- MgCu₃O₄ (Pm3̄m, cubic): RPA@r2SCAN (remark: doubtful: the cell and its end members may not have kept one structure) ΔH_mix relative to MgO (Fm3̄m) and CuO (Fm3̄m) -2.428 meV/atom